1. clean W(110) surface, reaction Ta(NtBu)(NMe2)3 → Ta(NtBu)(NMe2)2* + NMe2* (Ta(NtBu)(NMe2)3 = (tert-butylimido)tris(dimethylamido)tantalum) at a full inhibitor layer of aniline (bound by aniline → C6H6N* + ½ H2; 2.0 per nm²), less one molecule per cell,, 1.48 nm² cell: r2SCAN+rVV10 (remark: an unconfirmed saddle) reacting Ta–N bond distance at the saddle point 2.39 Å, reacting N–W bond distance at the saddle point 2.44 Å